{"formula": "Mg4Bi3SbO14", "sg": "C2/m", "xc": "SevenNet-l3i5 (machine-learned potential)", "heat of formation [eV per atom]": -1.48}
{"formula": "Fe4Pt6CoNi", "sg": "P4/mmm", "case": "at 6 GPa", "xc": "PBEsol", "mean atomic volume [Å^3/atom]": 12.9}
{"formula": "Pt2NiSi2", "sg": "P3m1", "xc": "PET-OMat-S (machine-learned potential)", "mean atomic volume [Å^3/atom]": 15.8}
{"formula": "Mg4PdAu2", "sg": "R-3m", "xc": "PET-OMat-S (machine-learned potential)", "bulk elastic modulus [GPa]": 68}
{"formula": "ordered Ge0.5Sn0.5OBr", "sg": "P4mm", "xc": "rev-vdW-DF2", "average DOS within approximately ±0.2 eV of the Fermi level [states/eV per atom]": 0.542}
{"formula": "Sr2Se3", "sg": "P-1", "xc": "PET-MAD-S 1.6 (machine-learned potential)", "heat of formation [eV per atom]": -1.79}
{"formula": "W2MoS4Te2", "sg": "Cm", "case": "+1% uniaxial strain along [010]", "xc": "PET-MAD-S 1.6+D3(BJ) (machine-learned potential)", "mean atomic volume [Å^3/atom]": 20.5}
{"formula": "Sc5Rh4Pd", "sg": "P4/mmm", "case": "on the lattice of Sc5Co4Pd", "xc": "PBEsol", "average DOS within approximately ±0.2 eV of the Fermi level [states/eV per atom]": 0.445}
{"formula": "Hf2MoPb", "sg": "P4/mmm", "xc": "r2SCAN", "bulk elastic modulus [GPa]": 134}
{"formula": "LaPtAu2", "sg": "C2/c", "case": "at 3 GPa", "xc": "AM05", "average DOS within approximately ±0.2 eV of the Fermi level [states/eV per atom]": 0.425}
{"formula": "Mg4Zn3O7", "sg": "R-3m", "case": "at 8 GPa", "xc": "r2SCAN", "calculated Eg [eV]": 3.35}
{"formula": "RuNi3Cu4", "sg": "Cmm2", "xc": "HSE06", "magnetization M [Bohr magnetons per atom]": 0.56}